| Compound | Space group | Theory | Distance between the nearest iron and oxygen atoms [Å] | Distance between the nearest gold and oxygen atoms [Å] | Distance between the nearest strontium and oxygen atoms [Å] |
|---|---|---|---|---|---|
| monoclinic Sr2FeAuO6 | C2/m, no. 12 | r²SCAN+U | 1.97 | 2.01 | 2.50 |